Calculated properties

1. potassium dioxodithiomolybdate (K<sub>2</sub>MoO<sub>2</sub>S<sub>2</sub>) (C2/c): r2SCAN+rVV10 root-mean-square displacement of K along one axis at 298 K 0.153 Å, root-mean-square displacement of Mo along one axis at 298 K 0.124 Å, root-mean-square displacement of O along one axis at 298 K 0.150 Å, root-mean-square displacement of S along one axis at 298 K 0.150 Å
2. Gd<sub>2</sub>HfO<sub>5</sub> (Pnma): r2SCAN highest phonon frequency ω<sub>max</sub> 800 cm^-1, frequency of the highest longitudinal optical (LO) mode at the Γ point 764 cm^-1, mean phonon frequency 316 cm^-1, first-moment Debye temperature 606 K, width of the widest forbidden frequency range between phonon bands 31 cm^-1, vibrational zero-point energy 58.7 meV/atom
3. Y3Ag3ZrSe8 (R-3m): r2SCAN+rVV10 (remark: has imaginary modes; without LO-TO splitting) highest phonon wavenumber at q = 0 (without LO–TO splitting) 217 cm^-1
4. Sn<sub>2</sub>ClF<sub>3</sub> (P2<sub>1</sub>3): r2SCAN (remark: signs depend on the cell's orientation) piezoelectric polarisation per unit strain, e<sub>14</sub> -0.39 C/m²